| Compound | Space group | Case | Method | Mean outward shift of the defect site's first shell of neighbours [Å] | Largest shift of a host atom [Å] |
|---|---|---|---|---|---|
| TiMo2Pt | P42/mmc | neutral Mo vacancy, 32-atom cell | r²SCAN | -0.043 | 0.143 |
| In₆P₃AsSb₂ | No. 6 | V_{In}⁰ (site 4 of 6), simulation box of 24 atoms | r²SCAN | -0.264 | 0.707 |
| Ca₂RhPt₃Si₄ | No. 115 | V_{Si}⁰ (site 1 of 3), simulation box of 40 atoms | r²SCAN | 0.057 | 0.080 |
| CdHgS₂ | No. 122 | Cd_{Hg}⁰, simulation box of 32 atoms | r²SCAN | -0.021 | 0.021 |